Computed values

Formula	Space group	System	Method	Remark	Result	measured
tetragonal ordered CoGa₀.₅Al₀.₅	P4/mmm, no. 123	uniaxial strain ε = +2% along [110]	PBEsol	-	electronic DOS in a window of about ±0.2 eV centered on the Fermi energy 0.531 states/eV per atom; mean Fermi speed 2.543 10⁵ m/s; E_strain 3.818 meV/atom; axial stress under uniaxial loading (tensile positive) 5.472 GPa	-
orthorhombic GeZrO₄	Cmmm, no. 65	-	PBEsol	-	m_e* 0.37 m_0	-
cubic In₃Bi	Fm3̄m, no. 225	-	PBE	without LO-TO splitting	highest Γ-point phonon frequency 74 cm⁻¹	-
Ti4Ir7Co	C2/m	on the lattice of Sc4Ir7Co	PBEsol	-	electronic DOS in a window of about ±0.4 eV centered on the Fermi energy 1.325 states/eV per atom	-
3C-silicon carbide	-	-	WC	-	theoretical band gap 1.28 eV	band gap = 2.39 eV (3C)
Tl2SiSe3	P-1	-	HSE06	-	theoretical band gap 2.02 eV	Tl2SiSe3 (phase not stated): band gap = 2.1 eV
YSc2InN4	P2/m	-	AM05	-	m_e* 0.26 m_0	-
orthorhombic CaCO₃ (calcium carbonate)	Pnma, no. 62	uniaxial strain ε = +2% along [001]	PBE	-	maximum distance from Ca to its first-shell neighbors 2.400 Å; average transverse strain -0.727 %	-